DFT results

We ran vdW-DF on AlAs5Ga2In2 in P1, #1 and found that its enthalpy of formation is -0.37 eV atom⁻¹.